DFT results

zinc-blende GaSb in F-43m, W on Ga's site, charge +1, 2 unpaired electrons, no free-carrier scattering, 1e20 defects/cm³; r²SCAN + T-matrix and Boltzmann transport (remark: this method missed its lab check on dopants that give free carriers; the defect's scattering is probably a little low; leaves out scattering by the defect's spin or reorientation); κ_lat at room temperature with the defect modeled as a pure force-constant perturbation: 24.4 W/m·K
rutile GeO2 in P42/mnm, C on O's site, charge -1, 1 unpaired electron, no free-carrier scattering, 1e20 defects/cm³, averaged over directions; HSE06 (partly with r²SCAN force constants) + T-matrix and Boltzmann transport (remark: the same calculation in r2SCAN missed its lab check on dopants that give free carriers; the defect's scattering is probably a little low; leaves out scattering by the defect's spin or reorientation); phonon thermal conductivity at room temperature with mean free paths limited to 20 nm by boundary scattering: 14.2 W/m·K; phonon thermal conductivity at room temperature with mean free paths limited to 100 nm by boundary scattering: 25.3 W/m·K; phonon thermal conductivity at room temperature with mean free paths limited to 1000 nm by boundary scattering: 38.8 W/m·K
Si, Ni_Si center, defect charge -1, spin moment 1 μB, 1×10²⁰ defects per cm³, phonon-electron scattering not included; HSE06 (partly with r²SCAN force constants) + T-matrix and Boltzmann transport (remark: the same calculation in r2SCAN missed its lab check on dopants that give free carriers; leaves out scattering by the defect's spin or reorientation; rough, as its electronic state depends on the k-points); phonon thermal conductivity at room temperature with mean free paths limited to 20 nm by boundary scattering: 11.5 W/m·K; phonon thermal conductivity at room temperature with mean free paths limited to 100 nm by boundary scattering: 19.0 W/m·K; phonon thermal conductivity at room temperature with mean free paths limited to 1000 nm by boundary scattering: 24.0 W/m·K
4H-SiC, Zn_i center, 4H polytype, neutral charge state, defect concentration 1 × 10²⁰ cm⁻³; HSE06 (partly with r²SCAN force constants) + T-matrix and Boltzmann transport (remark: the same calculation in r2SCAN missed its lab check; from a small supercell, whose images affect the defect strongly); κ_lat perpendicular to c at room temperature: 169 W/m·K; lattice contribution to the thermal conductivity in the c direction at room temperature: 148 W/m·K
c-In2O3, As_O center, 1×10²⁰ cm⁻³ defects in the +3 charge state, As displaced on relaxation into an interstitial–vacancy-like pair, without phonon–carrier scattering; r²SCAN + T-matrix and Boltzmann transport (remark: this method missed its lab check on dopants that give free carriers); κ_lat at room temperature with the defects modeled as pure mass disorder: 13.1 W/m·K
ZnInGaO4 in R3m, Ag on In's site, ordered model, neutral, 2 unpaired electrons, averaged over directions; PBEsol (partly with r²SCAN force constants) + T-matrix and Boltzmann transport (remark: the same calculation in r2SCAN missed its lab check; leaves out scattering by the defect's spin or reorientation; the change in the bonds probably reaches beyond the atoms calculated; the real, disordered material conducts heat much less well); lattice thermal conductivity κL (300 K, 1e17 defects/cm³): 22.7 W/m·K; lattice component of the thermal conductivity at room temperature with 1 × 10¹⁸ defects per cm³: 22.7 W/m·K; phonon thermal conductivity at room temperature and a defect density of 1 × 10¹⁹ cm⁻³: 22.6 W/m·K; lattice thermal conductivity κL (300 K, 1e20 defects/cm³): 21.7 W/m·K; phononic thermal conductivity at room temperature with 1 × 10²¹ defects per cubic centimetre: 17.1 W/m·K
α-Ga2O3 in R-3c, Cr on Ga's site, neutral, 3 unpaired electrons, 1e20 defects/cm³, averaged over directions; HSE06 (partly with r²SCAN force constants) + T-matrix and Boltzmann transport (remark: the same calculation in r2SCAN missed its lab check; leaves out scattering by the defect's spin or reorientation); phonon thermal conductivity at room temperature with mean free paths limited to 20 nm by boundary scattering: 5.57 W/m·K; phonon thermal conductivity at room temperature with mean free paths limited to 100 nm by boundary scattering: 8.47 W/m·K; phonon thermal conductivity at room temperature with mean free paths limited to 1000 nm by boundary scattering: 12.3 W/m·K
GaAs, P_i center, [defect] = 1×10²⁰ cm⁻³, q = -1, ignoring scattering from mobile carriers; r²SCAN + T-matrix and Boltzmann transport (remark: this method missed its lab check on dopants that give free carriers; the defect's scattering is probably a little low); phonon thermal conductivity at room temperature with mean free paths limited to 20 nm by boundary scattering: 5.06 W/m·K; phonon thermal conductivity at room temperature with mean free paths limited to 100 nm by boundary scattering: 8.81 W/m·K; phonon thermal conductivity at room temperature with mean free paths limited to 1000 nm by boundary scattering: 13.2 W/m·K
alpha-Al2O3 in R-3c, Fe_i center, q = +3, S = 1/2, no electron-phonon scattering, defect density 1e20 cm⁻³, orientational average; HSE06 (partly with r²SCAN force constants) + T-matrix and Boltzmann transport (remark: the same calculation in r2SCAN missed its lab check on dopants that give free carriers; the defect's scattering is probably a little low; leaves out scattering by the defect's spin or reorientation); phonon thermal conductivity at room temperature with mean free paths limited to 20 nm by boundary scattering: 9.73 W/m·K; phonon thermal conductivity at room temperature with mean free paths limited to 100 nm by boundary scattering: 15.0 W/m·K; phonon thermal conductivity at room temperature with mean free paths limited to 1000 nm by boundary scattering: 22.2 W/m·K
InAs, Nb_In center, defect charge +1, spin moment 1 μB, 1×10²⁰ defects per cm³, phonon-electron scattering not included; HSE06 (partly with r²SCAN force constants) + T-matrix and Boltzmann transport (remark: the same calculation in r2SCAN missed its lab check on dopants that give free carriers; the defect's scattering is probably a little low; leaves out scattering by the defect's spin or reorientation; from a small supercell, whose images affect the defect strongly); phonon thermal conductivity at room temperature with mean free paths limited to 20 nm by boundary scattering: 2.84 W/m·K; phonon thermal conductivity at room temperature with mean free paths limited to 100 nm by boundary scattering: 5.76 W/m·K; phonon thermal conductivity at room temperature with mean free paths limited to 1000 nm by boundary scattering: 10.9 W/m·K
rutile SnO2 in P4_2/mnm, Be_Sn center, off-centre Be configuration, q = -2, n_def = 1 × 10^20 cm^-3, phonon–electron scattering omitted, directional avg.; r²SCAN + T-matrix and Boltzmann transport (remark: this method missed its lab check on dopants that give free carriers); κ_lat at room temperature with the defects modeled as pure mass disorder: 39.8 W/m·K
GaN, Bi_Ga center, q = +2, defect density 1×10²⁰ cm⁻³, without phonon-carrier scattering, orientational average; r²SCAN + T-matrix and Boltzmann transport (remark: this method missed its lab check on dopants that give free carriers; the defect's scattering is probably a little low); κ_lat at room temperature with the defect modeled as a pure force-constant perturbation: 165 W/m·K
wurtzite AlN in P63mc, Ce on Al's site, neutral, 1 unpaired electron, 1e20 defects/cm³, averaged over directions; HSE06 (partly with r²SCAN force constants) + T-matrix and Boltzmann transport (remark: the same calculation in r2SCAN missed its lab check; leaves out scattering by the defect's spin or reorientation); phonon thermal conductivity at room temperature with mean free paths limited to 20 nm by boundary scattering: 27.9 W/m·K; phonon thermal conductivity at room temperature with mean free paths limited to 100 nm by boundary scattering: 54.7 W/m·K; phonon thermal conductivity at room temperature with mean free paths limited to 1000 nm by boundary scattering: 77.9 W/m·K
zinc-blende BP in F-43m, La on B's site, charge +1, 1 unpaired electron, La relaxed off the site, no free-carrier scattering; PBEsol (partly with r²SCAN force constants) + T-matrix and Boltzmann transport (remark: the same calculation in r2SCAN missed its lab check on dopants that give free carriers; leaves out scattering by the defect's spin or reorientation; rough, as its electronic state depends on the k-points; sensitive to a small gap between the defect's levels); lattice thermal conductivity κL (300 K, 1e17 defects/cm³): 488 W/m·K; lattice component of the thermal conductivity at room temperature with 1 × 10¹⁸ defects per cm³: 441 W/m·K; phonon thermal conductivity at room temperature and a defect density of 1 × 10¹⁹ cm⁻³: 279 W/m·K; lattice thermal conductivity κL (300 K, 1e20 defects/cm³): 90.4 W/m·K
beta-Si3N4, Bi_Si center, Bi relaxed into a vacancy–Bi_i-like complex with q = -1, phonon–electron scattering omitted, directional avg.; PBEsol (partly with r²SCAN force constants) + T-matrix and Boltzmann transport (remark: the same calculation in r2SCAN missed its lab check on dopants that give free carriers; the defect's scattering is probably a little low; rough, as it's largely extrapolated to long waves; this method makes the pure crystal's conductivity far too high); phononic thermal conductivity at room temperature with 1 × 10²¹ defects per cubic centimetre: 11.8 W/m·K
c-BN, Cu on B's site, charge -1, 1 unpaired electron, no free-carrier scattering, 1e20 defects/cm³; HSE06 (partly with r²SCAN force constants) + T-matrix and Boltzmann transport (remark: the same calculation in r2SCAN missed its lab check on dopants that give free carriers; the defect's scattering is probably a little low; leaves out scattering by the defect's spin or reorientation; rough, as its electronic state depends on the k-points; the force constants are rough); phonon thermal conductivity at room temperature with mean free paths limited to 20 nm by boundary scattering: 52.4 W/m·K; phonon thermal conductivity at room temperature with mean free paths limited to 100 nm by boundary scattering: 111 W/m·K; phonon thermal conductivity at room temperature with mean free paths limited to 1000 nm by boundary scattering: 164 W/m·K
wurtzite ZnO in P63mc, Sb on Zn's site, charge +2, 1 unpaired electron, no free-carrier scattering, averaged over directions; r²SCAN + T-matrix and Boltzmann transport (remark: this method missed its lab check on dopants that give free carriers; the defect's scattering is probably a little low; leaves out scattering by the defect's spin or reorientation); lattice thermal conductivity κL (300 K, 1e17 defects/cm³): 47.9 W/m·K; lattice component of the thermal conductivity at room temperature with 1 × 10¹⁸ defects per cm³: 46.2 W/m·K; phonon thermal conductivity at room temperature and a defect density of 1 × 10¹⁹ cm⁻³: 37.4 W/m·K; lattice thermal conductivity κL (300 K, 1e20 defects/cm³): 18.9 W/m·K; phononic thermal conductivity at room temperature with 1 × 10²¹ defects per cubic centimetre: 4.92 W/m·K
ZnTe, V_Te, [defect] = 1×10²⁰ cm⁻³, q = +2, ignoring scattering from mobile carriers; PBEsol (partly with r²SCAN force constants) + T-matrix and Boltzmann transport (remark: the same calculation in r2SCAN missed its lab check on dopants that give free carriers; the defect's scattering is probably a little low; a lower structure may have been missed; this charge state may not be the stable one); phonon thermal conductivity at room temperature with mean free paths limited to 20 nm by boundary scattering: 1.92 W/m·K; phonon thermal conductivity at room temperature with mean free paths limited to 100 nm by boundary scattering: 3.15 W/m·K; phonon thermal conductivity at room temperature with mean free paths limited to 1000 nm by boundary scattering: 4.89 W/m·K
zinc-blende AlP, Cr_Al center, q = +1, S = 2/2, without phonon–carrier scattering, n_def = 1×10²⁰ cm⁻³; r²SCAN + T-matrix and Boltzmann transport (remark: this method missed its lab check on dopants that give free carriers; leaves out scattering by the defect's spin or reorientation); κ_lat at room temperature with the defects modeled as pure mass disorder: 79.5 W/m·K
diamond (C), Mg_C center, defect conc. 1E20/cm³, zero charge, 2 unpaired e⁻; PBEsol (partly with r²SCAN force constants) + T-matrix and Boltzmann transport (remark: the same calculation in r2SCAN missed its lab check; leaves out scattering by the defect's spin or reorientation; rough, as its spin state depends on the k-points; sensitive to a small gap between the defect's levels); phonon thermal conductivity at room temperature with mean free paths limited to 20 nm by boundary scattering: 56.3 W/m·K; phonon thermal conductivity at room temperature with mean free paths limited to 100 nm by boundary scattering: 125 W/m·K; phonon thermal conductivity at room temperature with mean free paths limited to 1000 nm by boundary scattering: 188 W/m·K
zinc-blende Ge0.5Si0.5 in F-43m, C_i center, ordered model, q = +1, S = 1/2, without phonon-carrier scattering, n_def = 1×10²⁰ cm⁻³; PBEsol (partly with r²SCAN force constants) + T-matrix and Boltzmann transport (remark: the same calculation in r2SCAN missed its lab check on dopants that give free carriers; leaves out scattering by the defect's spin or reorientation; from a small supercell, whose images affect the defect strongly; the real, disordered material conducts heat much less well); κL (300 K, massless defect, IFC perturbation only): 38.2 W/m·K
AlSb, Zr_Al center, [defect] = 1×10²⁰ cm⁻³, q = +1, ignoring scattering from mobile carriers; PBEsol (partly with r²SCAN force constants) + T-matrix and Boltzmann transport (remark: the same calculation in r2SCAN missed its lab check on dopants that give free carriers; the defect's scattering is probably a little low); κ_lat at room temperature with the defect modeled as a pure force-constant perturbation: 17.0 W/m·K
wurtzite BeO, N_i center, [defect] = 1×10²⁰ cm⁻³, q = -1, ignoring scattering from mobile carriers; r²SCAN + T-matrix and Boltzmann transport (remark: this method missed its lab check on dopants that give free carriers; the defect's scattering is probably a little low); κ_lat perpendicular to c at room temperature: 156 W/m·K; lattice contribution to the thermal conductivity in the c direction at room temperature: 152 W/m·K
ZnSe, In_Zn center, q = +1, no scattering by free electrons or holes; HSE06 (partly with r²SCAN force constants) + T-matrix and Boltzmann transport (remark: the same calculation in r2SCAN missed its lab check on dopants that give free carriers; the defect's scattering is probably a little low); lattice thermal conductivity κL (300 K, 1e17 defects/cm³): 17.5 W/m·K; lattice component of the thermal conductivity at room temperature with 1 × 10¹⁸ defects per cm³: 17.5 W/m·K; phonon thermal conductivity at room temperature and a defect density of 1 × 10¹⁹ cm⁻³: 17.2 W/m·K; lattice thermal conductivity κL (300 K, 1e20 defects/cm³): 15.3 W/m·K; phononic thermal conductivity at room temperature with 1 × 10²¹ defects per cubic centimetre: 9.37 W/m·K